Computed values

Within vdW-DF, ZrCu2Ni2Ga in Imm2 (-0.5% biaxial strain in the (001) plane) is found to have a theoretical band gap of 0.00 eV.

InAl2NP2 in #119 (-3% [001] uniaxial strain) was studied in WC, where its theoretical smallest direct gap equals 0.574 eV.

Sr3Hf3Sb2P4 in #2 (constrained to the Ba3Hf3Sb2P4 lattice) was studied in HSE, where its theoretical band gap equals 0.00 eV.

ScHf3Nb2 in #189 was studied in rev-vdW-DF2, where its density of states within about 0.2 eV of the Fermi level equals 1.209 states/eV per atom.

BeCdSe2 in #26 was studied in GGA-PBEsol, where its energy of formation equals -0.64 eV/atom.

Cs2SrCaH6 in #225 was studied in DFT-LDA (remark: doubtful: it includes the strain energy of another functional's geometry), where its energy of formation equals -0.50 eV/atom.

Within r²SCAN, SrCaCdAsSb in #36 (-2% [100] uniaxial strain) (remark: without LO-TO splitting) is found to have a top optical phonon of 218 cm-1.

In5NP4 in #44 was studied in GFN1-xTB (tight binding), where its bulk modulus equals 66 GPa.

Within mBEEF, Ga2Al3P3Sb2 in #44 is found to have an energy of formation of -0.41 eV/atom.

ordered Rb0.5Na0.5Br in #129 was studied in r²SCAN, where its volume equals 36.6 Å³/atom.

Within optB88-vdW, Li2MgZnN2 in #160 is found to have a mean electron mass of 0.17 m_e.

ZrNbTi2Ge2 in #107 was studied in PBEsol+DMFT, where its largest lasting moment of a d shell in the paramagnet equals 0.287 μB, its largest instantaneous moment of a d shell equals 1.750 μB and its mass enhancement of the quasiparticles equals 1.263.

Within GGA-PBEsol, ScSi2 in #11 (constrained to the TiSi2 lattice) is found to have a lowest optical phonon at the zone centre (negative if imaginary) of 201.7 cm⁻¹.

Within GGA-PBEsol, Sr2CdSb2 in #36 (+0.5% [001] uniaxial strain) (remark: without LO-TO splitting) is found to have a top optical phonon of 153 cm-1.

HgBeZn2S2Se2 in #3 was studied in HISS, where its mean electron mass equals 0.18 m_e.

Within GGA-PBEsol, CdPbTe2 in R3m is found to have an energy of formation of -0.24 eV/atom.